First-principles data

Ru3Mo [P6_3/mmc] | DFT-HSE06 (remark: without LO-TO splitting) | highest Γ-point phonon frequency 256 cm-1
SnPb3S3Se [R3m] | DFT-PBEsol (remark: without LO-TO splitting) | highest Γ-point phonon frequency 227 cm-1
ZnCuMgAu [F-43m] | DFT-HSE06 | density of states within about 0.2 eV of the Fermi energy 0.224 states/eV per atom | average band velocity magnitude at E_F 14.69 10⁵ m/s
Zn2Au2LuMg [P-3m1], using the MgLaAu2Zn2 cell parameters | DFT (LDA) | density of states within about 0.2 eV of the Fermi energy 0.425 states/eV per atom
InPdPt [C2/m] | PET-OMat-S (machine-learned potential) (remark: without LO-TO splitting) | highest Γ-point phonon frequency 177 cm-1
Cd2CaLi2Te4 [C2/m] | DFT-HSE06 | theoretical bandgap energy 2.08 eV
MgWSe4 [C2/c] | rVV10 (remark: doubtful: the gap is so narrow that the bands may be crossed or inverted) | theoretical bandgap energy 0.10 eV
Pb3SeTe2 [C2/c] | MS2 (remark: doubtful: it includes the strain energy of another functional's geometry) | formation energy from the elements -0.41 eV atom⁻¹
Ru2MoW [Cmmm] | OFR2 | theoretical bandgap energy 0.00 eV
GdBr2I [Cmcm] | DFT-PBEsol | formation energy from the elements -1.92 eV atom⁻¹
RhZr2Mg [P4mm], under an applied pressure of 6 GPa | HISS | atomic volume 18.5 Å3/atom
Ge3As4 [I-43d] | DFT-HSE06 | formation energy from the elements 0.17 eV atom⁻¹